lead nickel iodide PbNiI4 in C2/m, atomically thin sheet, 1-layer slab
functional: rev-vdW-DF2
net magnetic moment: 0.33 μB/atom

Fe-Pd compound FePd in P6_3/mmc, (10-10) facet, 4.6-Å-thick slab
functional: r²SCAN+rVV10
net magnetic moment: 1.70 μB/atom